{"compound": "reaction Hf(N(CH3)2)(NH2)(Cp)* → Hf(NH2)(Cp)* + N(CH3)2* on Hf/N-terminated HfN(100)", "method": "rev-vdW-DF2", "remark": "this method missed its lab check", "intrinsic activation energy of the surface step, from the adsorbed reactant [eV]": 1.11}
{"compound": "OH-terminated α-cristobalite SiO₂(101) with 4.9 single Si-OH groups per nm²", "system": "band of the Si-O stretch of OH bonded to Si (mixed with the motion of the slab's own bonds; the lower in wavenumber of 2 such; one mode per cell) at the reacting site before the step O-HfCl3* + HCOOH → O-HfCl2(O2CH)* + HCl (earlier: HfCl4 binds at O-H and loses Cl as HCl), simulation cell of 1.6 nm²", "method": "r2SCAN+rVV10", "bond length averaged over the stretching bonds [Å]": 1.634, "bond-projected interatomic force constant in Cartesian coordinates [eV/Å²]": 25.3, "relative contribution of the named vibration to the band [%]": 72}
{"compound": "the reaction (CH3)2NNH2* → N(CH3)2* + NH2* on Ru(0001) precovered with 1.3 cod per nm²", "system": "1.59 nm² cell, cod: 1,5-cyclooctadiene", "method": "rev-vdW-DF2", "remark": "this method missed its lab check on clean surfaces' barriers", "intrinsic activation energy of the surface step, from the adsorbed reactant [eV]": 0.28}
{"compound": "amorphous InGaZnO4 of low density (5.53 g/cm³)", "system": "O atom (neighbours Zn at 1.96 Å (which has 4 O), Zn at 2.09 Å (4 O), In at 2.11 Å (5 O), In at 2.30 Å (5 O)), defect-free, quenched sample 7, 1 eV broadening, energy scale calibrated to ZnO's measured peak", "method": "r2SCAN with half a core hole", "remark": "such values missed their lab check; a learned potential made the glass", "onset energy of the oxygen K-edge NEXAFS spectrum at the 0.25 Mb level [eV]": 531.60, "O K-edge XAS centroid (528–548 eV) [eV]": 538.25, "O K-edge XAS peak position (1st of 2 peaks) [eV]": 534.1, "O K-edge XAS peak position (peak 2 of 2) [eV]": 537.4}
{"compound": "the reaction Cu(P(CH3)3)(Cp)* → Cu(cyclo[CCHCHCHCH])(P(CH3)3)* + H* on Al-terminated θ-CuAl2(001) precovered with 21.9 Cu per nm²", "system": "1.83 nm² cell", "method": "r2SCAN+rVV10//rev-vdW-DF2", "remark": "the same calculation in rev-vdW-DF2 missed its lab check on clean surfaces' barriers; an adsorbate's ring lies on the surface, and has nearly left its metal; it may split as it lands; the layer has a lower arrangement that the search missed; the surface itself rearranges; the layer is metastable", "intrinsic activation energy of the surface step, from the adsorbed reactant [eV]": 1.22}
{"compound": "alpha-Al2O3", "space_group": "R-3c", "system": "Tc on Al's site, charge +3, spin 1/2, about C1 symmetry, nucleus: Tc with 6 O at 1.76 to 1.97 Å, part of the defect and with the most spin", "method": "DD-PBE0 on HSE06 geometries", "remark": "transition-metal guests' couplings missed their lab check; the orbital term is left out, and may be large", "⁹⁹Tc dipolar hyperfine constant b (A∥ = a + 2b) [MHz]": -138}
{"compound": "reaction CoCp2* → Co(Cp)* + (Cp)* on Co/Si-terminated CoSi(100) precovered with 6.4 Cl per nm²", "system": "A = 1.56 nm²", "method": "harmonic transition-state theory on optB88-vdW//rev-vdW-DF2", "remark": "the same calculation in rev-vdW-DF2 missed its lab check on clean surfaces' barriers; includes a transfer of charge that depends on the cell, and is probably overstated; DFT didn't follow the whole path; may be too fast, as any rise to the separated fragments isn't counted", "decadic logarithm of the forward rate coefficient in s⁻¹ at 200 °C": -11.1, "decadic logarithm of the forward rate coefficient in s⁻¹ at 300 °C": -6.9, "decadic logarithm of the forward rate coefficient in s⁻¹ at 400 °C": -4.0}
{"compound": "the reaction Ta((CH3)3CN)* → Ta* + (CH3)3CN* on Al-terminated Al3Ta(110) precovered with 17.2 Al per nm²", "system": "1.4 nm² cell", "method": "rev-vdW-DF2", "remark": "this method missed its lab check on clean surfaces' barriers; the surface itself rearranges; an adsorbed state may be short-lived; the barrier may be far too high, as the path may not begin at the reactant's lowest pose; a lower path, on which other bonds change too, may exist; only an estimate, as no saddle converged", "reverse activation barrier from the separately adsorbed products [eV]": 2.19}
{"compound": "bare GaN(101̄0) surface", "system": "surface Ga atom (bonded to 3 N, and to Cl of the adsorbate; 0.1 Å below the adsorbate-free surface's top heavy atom) beside reacted AlMe2Cl (split into CH3AlCl (on Ga and N) and CH3 (on Ga)), coverage 1.01 × 10¹⁴ cm⁻²", "method": "PBEsol ΔSCF on r2SCAN+rVV10 geometries", "remark": "its lab check passed, but had no case like this; other products may be lower", "gallium 2p3/2 core-electron binding energy shift (ΔCEBE) from the same level in the substrate [eV]": 0.47}
{"compound": "hexagonal La2O3", "space_group": "P-3m1", "system": "Al on La's site next to a vacancy of O, charge +2, at a 6-fold site of O, 4-fold site of O and a 4-fold site of O, C1 symmetry, local vibrational mode: the 2nd highest of 4, mainly a stretch of O-Al", "method": "RPBE at r2SCAN's lattice", "remark": "its lab check passed, but had no case like this", "ω_harm [cm⁻¹]": 634}
{"compound": "bismuth-doped GaSb (F-43m) with a dopant concentration of 5.5×10²⁰ atoms/cm³ (3.12% of the antimony replaced)", "system": "neutral dopants in a periodic supercell, lattice constants fixed at the undoped r2SCAN+rVV10 values, without SOC", "method": "TASK on r2SCAN geometries", "remark": "not checked against measurements", "change in VBM energy due to doping, with the host atom cores as reference [eV]": 0.021, "retained spectral weight at the valence band maximum (VBM) [%]": 100, "VBM weight on Bi [%]": 2.7, "ΔE_C on doping (host-core aligned) [eV]": -0.026, "CBM spectral weight [%]": 100, "percentage contribution of bismuth to the conduction band minimum (CBM) [%]": 2.3}
{"compound": "Co impurity at the Σ17 (410)/[001] symmetric tilt boundary of fcc Cu", "system": "occupying Cu lattice sites, 3.79 solutes per nm²", "method": "PBEsol + Landauer transport", "remark": "the same calculation in r2SCAN missed its lab check on pure metals' clean boundaries; the functionals differ widely on the added resistance; what a magnetic solute adds depends strongly on the functional; may not be converged", "solute-induced increase in specific grain boundary resistance [fΩ m²]": 0.265, "specific resistance [fΩ m²]": 0.393, "average probability of electron reflection [%]": 30.9, "Landauer conductance per unit cross-sectional area [×10¹⁵ S/m²]": 0.7868}